First-principles data

Cu5Rh2 (P-1), Zn incorporated on the Cu sublattice (ZnCu) (next to 8 Cu and 4 Rh), 1 in every 20 substituted | optPBE-vdW (remark: doubtful: it includes the strain energy of another functional's geometry) | substitution energy E_sub -0.62 eV
Al2CO (I-42d), F substituting for O, 1 in 8 | DFT (LDA) (remark: doubtful) | M_tot per cell 0.144 Bohr magnetons | highest spin magnetic moment among all atomic sites 0.004 Bohr magnetons
AuCaSb (P6_3mc), (10-10) slab, slab thickness = 4.0 Å | DFT-HSE06 | computed smallest valence-to-conduction band gap at the same k-point 0.892 eV
CdHg3Se2Te2 (R3m) | DFT-PBEsol | GH 13.91 GPa | E_VRH 37.89 GPa | second-order elastic constant C11 69.16 GPa | second-order elastic constant C12 36.71 GPa | second-order elastic constant C13 31.74 GPa | second-order elastic constant C33 73.19 GPa
MoS4Te4W3, Se incorporated on the S sublattice (SeS) (site 2 of 2) in a sheet, 1 in every 12 substituted | DFT-HSE06 | computed largest Eg near the Fermi energy 1.820 eV | computed energy separation between the highest filled and lowest empty states 1.820 eV
In2Se6Zn3 (P3m1), neutral interstitial Cu atom (Cu_i), supercell of 33 atoms | HSE06+D3(BJ) | computed largest Eg near the Fermi energy 0.651 eV | computed energy separation between the highest filled and lowest empty states 0.000 eV
BaIn2Te4 (P4/nbm), (101) surface, 8.1 Å film | vdW-DF3-opt2 | computed smallest valence-to-conduction band gap at the same k-point 1.175 eV
Mo6NbV2W3 (Cmmm) | PET-OMAD-S (machine-learned potential) | lowest optical phonon frequency at Γ (imaginary shown as negative) 101.9 cm-1